Computed values

According to PBE, a 2D slab of As2Te3 (+1.5% uniaxial strain along the shortest lattice vector) has an ionization potential (IP) of 4.69 eV.
At the PET-OMat-S (machine-learned potential) level, Zn5S3Te2 (R3m) shows a formation energy from the elements of -0.61 eV atom⁻¹.
At the r2SCAN+rVV10 level, GdRu2Ge2 (I4/mmm) (+0.5% equibiaxial strain in (001)) shows a calculated E_gap of 0.00 eV.
According to MACE-MPA-0 (machine-learned potential), MgCdZn2O4 (P3m1) (remark: without LO-TO splitting) has a maximum zone-center phonon frequency (no LO-TO splitting) of 560 cm^-1.
According to HSE06@PBE, CdZnF4 (Cmmm) (at p = 6 GPa) has a calculated lowest direct bandgap of 5.360 eV.
At the PBE level, GeSi2O6 (C2) (+1.5% uniaxial strain along [010]) shows a calculated lowest direct bandgap of 4.752 eV.
At the PBE0@PBE level, HfPtS4 (P2/m) shows a calculated lowest direct bandgap of 2.437 eV.
According to PBEsol, PbIrPAs (P3m1) (-1% equibiaxial strain in (0001)) has a density of states within about 0.2 eV of the Fermi energy of 0.504 states/eV per atom, an average Fermi velocity of 5.874 10⁵ m/s, an elastic strain energy of 2.179 meV atom⁻¹ and a direction-averaged in-plane stress σ_ip (positive for tension) of -1.351 GPa.
At the PBEsol level, gamma-TiCu (P4/nmm) (remark: without LO-TO splitting) shows a maximum zone-center phonon frequency (no LO-TO splitting) of 310 cm^-1.
According to MACE-MPA-0 (machine-learned potential), HfWO5 (Pm) (+1.5% equibiaxial strain in (100)) has an elastic strain energy of 6.055 meV atom⁻¹ and a direction-averaged in-plane stress σ_ip (positive for tension) of 5.101 GPa.
According to rev-vdW-DF2, Ge2V2O5 (P-3m1) has a cell length a of 2.882 Å, a cell parameter along the c axis of 14.99 Å, a mass density of 5.041 g cm⁻³ and an average distance from each atom to its closest neighbor of 2.060 Å.
According to HSE06, a 2D slab of HfS2 (+3% in-plane uniaxial strain perpendicular to the shortest lattice vector, other dimensions fixed) has an electron affinity (EA) of 4.84 eV.
At the PBEsol level, Zn8Se7Te (R3m) (-0.75% [0001] uniaxial strain) shows an average volume per atom of 23.0 Å^3/atom.
In the lab, unstrained LiSrAlF6 (P-31c) shows an optical gap of 10.4 eV (optical absorption edge). At the HSE06@PBE level, LiSrAlF6 (P312) (on the lattice of LiCaAlF6) shows a calculated lowest direct bandgap of 10.31 eV.
At the PBEsol level, Be4ReGa (F-43m) (+1% [111] uniaxial strain) shows an average volume per atom of 9.8 Å^3/atom.
According to PBE+D3(BJ), HfZrV2S8 (P2/m) has a cell length a of 5.929 Å, a b-axis lattice constant of 3.412 Å, a cell parameter along the c axis of 11.14 Å, a mass density of 4.628 g cm⁻³, an average distance from each atom to its closest neighbor of 2.412 Å and an angle β between the conventional lattice vectors a and c of 90.19 degrees.